Calculations on tetragonal Nb<sub>5</sub>Ga<sub>3</sub> (I4/mcm) with DFT (r2SCAN) yield a net magnetic moment of 0.00 μB per atom.